With DFT-r2SCAN, we obtain for a neutral vacant Ca site in CaPdIn (P6̄2m) a change in total cell magnetization due to one vacancy of 0.00 μB.
With DFT-r2SCAN, we obtain for rocksalt YAs a weighted surface energy of the Wulff shape of 0.742 J m⁻², a Wulff area ratio A_{hkl}/A_total for the dominant form of 100 %, a particle flatness (Wulff model) of 1, a degree of elongation of the equilibrium particle shape of 1, a Wulff crystal sphericity of 0.81 and a 5 nm particle formation energy of -1.646 eV per atom.
With DFT-r2SCAN, we obtain for the In₅Bi₃ (101) surface (I4/mcm) (remark: on the In side of (101), next to In) a r2SCAN activation energy for dissociation of adsorbed H₂O of 1.10 eV, a kinetic barrier to dissociative adsorption of H₂O gas with the r2SCAN meta-GGA of 0.84 eV, an energy of dissociatively adsorbed H₂O with adjacent fragments, using the r²SCAN functional of 0.37 eV and a transition-state (TS) energy for H₂O splitting at the r2SCAN level of 0.839 eV.
With RPBE, we obtain for the (0001) surface of Hf2ZrC2 (R-3m) an E_ads(N) from RPBE of -2.36 eV.